First-principles data

Q: What does HSE06 on r²SCAN geometries give for an O atom (bonded to 3 Ga at 1.84 to 2.03 Å) (the lower in coupling of 2 such) in amorphous gallium zinc oxide with an atomic Ga:Zn ratio of 5:1 (defect-free, quenched sample 4) (remark: such values missed their lab check; a learned potential made the glass; the sign means little, as η is near 1)?
A: The ¹⁷O NMR quadrupolar coupling parameter C_Q is 4.46 MHz.

Q: What does r²SCAN give for W on Si's site in WSi2 (space group I4/mmm)?
A: The relaxation volume V_rel calculated with a supercell of 300 lattice sites is 7.4 Å³ and the Bader charge of the W antisite atom is 0.39 e.

Q: What does PBEsol on rescaled r²SCAN geometries give for a freestanding NW (wire axis ∥ [110], D = 0.46 nm) of Nb₃Al (triniobium aluminide) (space group Pm3̄n) (7 atoms per repeat, as Al2Nb5) (remark: not checked against measurements)?
A: The E − E_bulk per atom (0 K, μ of excess atoms set to that of metallic Al) is 2.385 eV atom⁻¹ and the 0 K surface excess energy per nominal area with a metallic Al reservoir for off-stoichiometric atoms is 2.55 J m⁻².

Task: estimate the RPBE//rev-vdW-DF2 result for Mo(N(CH₃)₂)2(ads) → Mo(N(CH₃)₂)(ads) + N(CH₃)₂(ads) on Mo₅Si₃(110), Si termination (remark: this method puts whole depositions too far uphill).
Answer: reaction energy for separately adsorbed reactants and products -0.73 eV

Task: estimate the HSE06 on r²SCAN geometries result for a Ga atom (bonded to 5 O at 1.83 to 2.06 Å) in amorphous In-Ga-Zn oxide (In:Ga:Zn = 2:3:1) (defect-free, quenched sample 6) (remark: such values missed their lab check; a learned potential made the glass).
Answer: NQCC C_Q for Ga-71 -7.2 MHz

Task: estimate the r²SCAN result for an O atom (bonded to 4 In; 3.04 Å from the defect) at an O vacancy (charge 0; the missing O was bonded to 3 In; nearest metals In at 1.8 Å, In at 1.9 Å, In at 2.2 Å, Zn at 3.4 Å and Zn at 3.5 Å) in amorphous indium zinc oxide with an atomic In:Zn ratio of 5:1 (remark: such values missed their lab check; a learned potential made the glass; it may ionize in a larger cell; includes a lasting rearrangement of the glass).
Answer: ¹⁷O NMR quadrupolar coupling parameter C_Q -1.97 MHz and ηQ 0.72

Q: What does r²SCAN give for a Zn atom (bonded to 4 O at 1.96 to 2.06 Å) (the highest in coupling of 3 such) in amorphous Ga-Zn oxide (Ga:Zn = 1:5) (defect-free, quenched sample 4) (remark: such values missed their lab check; a learned potential made the glass)?
A: The ⁶⁷Zn quadrupole coupling constant (C_Q) is 22.4 MHz and the ηQ is 0.45.

Q: What does RPBE ΔSCF on r²SCAN+rVV10 geometries give for a C atom (bonded to H, 2 C and In; one of 3 alike) of intact adsorbed InCp on adsorbate-free Cu (111) facet (coverage 1.14 per nm²) (remark: its lab check passed, but had no case like this; a charge-transfer final state, so the main line may lie higher)?
A: The BE(C 1s) relative to the Fermi edge with single-line experimental calibration is 284.50 eV.

Q: What does rev-vdW-DF2//r²SCAN+rVV10 give for the reaction O-H* + O-TiCl3* → (O)2TiCl2* + HCl (later ligand exchange; following O-H* + TiCl4 → O-TiCl3* + HCl; the grafted Ti is bonded to two O and one OH of the surface) on hydroxylated monoclinic HfO2(001), with 7.6 bridging OH per nm² (1.06 nm² cell) (remark: r2SCAN+rVV10 missed its lab check on barriers; no saddle was found)?
A: The activation energy is 1.97 eV.

Task: estimate the HSE06-D3(BJ)//r²SCAN+rVV10 result for the etch step Br2(g) → 2 Br (each on 1 Si), with the surface's Si-Si and Si-Si and Si-Si parted, and Si-Si formed (Br2 breaking its Br-Br bond) on bare Si(111), with adatoms and rest atoms (2×2) (1.54 nm² cell) (remark: not checked against measurements).
Answer: energy change from the separated reactants to the product -3.51 eV

Q: What does r²SCAN give for the V_O-Al_Y associate in cubic yttria (space group Ia3̄) (in its lowest form at each charge) (remark: the supercell may bias an open shell's anisotropy; not checked against measurements)?
A: The lowest eigenvalue of the elastic dipole tensor in charge state +1, with the Fermi level at the VBM (positive for lattice expansion) is -15.9 eV, the intermediate principal double-force moment of the defect (elastic dipole, positive = expansive), charge +1, Fermi level at the top of the valence band is -13.7 eV and the largest elastic dipole eigenvalue at charge +1, Fermi energy at the valence-band maximum (positive if the lattice expands) is -10.3 eV.

Task: estimate the PBEsol result for grain boundary diffusion of S along the Σ5 (310)[001] symmetric tilt grain boundary in fcc Rh (remark: the same calculation in r2SCAN missed its lab check).
Answer: S_Rh–V_Rh pair migration barrier along [001] 1.27 eV, S_Rh–V_Rh pair migration barrier along [13̄0] 1.17 eV, sulfur interstitial or interstitialcy migration barrier in the [001] direction 1.43 eV and sulfur interstitial or interstitialcy migration barrier in the [13̄0] direction 1.43 eV

Task: estimate the r²SCAN+rVV10 on r²SCAN geometries result for interstitial Sr in amorphous Si₂N₂O (charge 0, mean over cells) (remark: not checked against measurements; a learned potential made the glass; the guest binds to a flaw of the glass in some cells; a lower path may be missing; the glass settles at the lowest site, which raises the barrier).
Answer: activation barrier for moving 10 Å from the ground-state site 4.35 eV

Q: What does optB86b-vdW on r²SCAN geometries give for W migration by the vacancy mechanism in TiSi2 (space group Cmcm) (on Ti's site, paired with a vacancy of Ti, axes a < c < b) (remark: not checked against measurements)?
A: The vacancy–solute binding energy, positive for attraction is 0.26 eV.

Task: estimate the HISS result for Ge_Al in α-aluminum oxide (net spin 1 μB at charge 0 and 0 μB at charge -1) (remark: one charge is never the lowest (negative U); such values missed their lab check).
Answer: FWHM at 0 K of the luminescence from electron capture by a centre of charge 0 0.84 eV and PL band width W(0 K) for hole capture by the -1 state 0.77 eV

Task: estimate the PBEsol on r²SCAN geometries result for gallium in place of an hafnium atom in amorphous Hf₄₁Si₁₁N₄₈ (mean over sites) (remark: not checked against measurements; a learned potential made the glass; some hops differ from the host atom's; only 1 site gave a value; sites were chosen for an easy hop of the host's atom).
Answer: E_bind to an adjacent Hf vacancy (> 0 for attraction) -0.13 eV and vacancy-mechanism activation energy referenced to Hf self-diffusion, ΔEm − Eb with Eb positive for attraction -0.89 eV